Simulation summary

crystal & case & method & remark & F$_{max}$, restoring force on the departing fragment [eV/Å] & rise of the leaving fragment at the point of greatest force pulling it back [Å] \\
\hline
rearranged form of bare monoclinic HfO2(001), then modified (O replaced by 2 F: 5.7 per nm²) & recoil ejection of HfF from the surface, kick along the outward normal to the group HfF as a whole, which has 3 Hf-O and 3 Hf-F bonds to the surface and whose Hf lies 1.69 Å below the highest atom, 1.06 nm² cell at 0 K, one trajectory after a recoil of 12.41 eV, the departing fragment being the kicked atoms with any ligands that hung on them, less any that have broken away & r2SCAN molecular dynamics & may be off, as the trajectory didn't conserve energy well & 5.08 & 1.60 \\